Calculated properties

Au2MgO4 [P21/c, monoclinic] by r²SCAN => B_0 111 GPa
Co3GeMn3PSi(11-21) surface [P-6, hexagonal] by r²SCAN => specific surface energy 1.58 J m-2
NaFePO4 [Pna21] by r2SCAN+U => elastic shear modulus 16 GPa, Young's modulus (Y) 44 GPa
BC14NSi16 [Pmm2, orthorhombic], carriers: holes by HSE (remark: or more) => HSE06-calculated hole mass m_h along the highest-mass direction 50 m_0
rocksalt yttrium monosulfide by r²SCAN => D_calc 4.76 g/cm3, ΔE vs. competing phases -26 meV per atom, E_coh per atom 5.79 eV per atom, density of states at the Fermi level 0.45 per eV per atom; vs observed: density 4.95 g/cm³ (cubic, theoretical density)
Al5Sc2Si [P4/mmm, tetragonal] by r2SCAN+rVV10 => B_0 94 GPa
MgTi3O [P4/mmm] by r²SCAN => formation energy -1.05 eV per atom
GeHfTe6Y2 [C2/m, monoclinic] by r2SCAN+rVV10 (remark: without LO-TO splitting) => highest optical phonon frequency at Γ 186 1/cm